- rearranged form of amorphous HfO2 with F, recoil ejection of F from the surface, kick along the outward normal to the F atom, which has 1 F-Hf bond to the surface and is outermost, 1.19 nm² cell at 0 K, one trajectory after a recoil of 7.929 eV: r2SCAN molecular dynamics (remark: the fragment may still share charge with the slab where its flight was stopped; a learned potential made the glass) m(F) within the atomic spheres at t = 6.23 fs 0.00 μ_B, m(F) within the atomic spheres at t = 13.47 fs 0.00 μ_B, m(F) within the atomic spheres at t = 20.51 fs 0.00 μ_B, m(F) within the atomic spheres at t = 30.24 fs 0.00 μ_B, m(F) within the atomic spheres at t = 41.34 fs 0.30 μ_B, m(F) within the atomic spheres at t = 51.42 fs 0.36 μ_B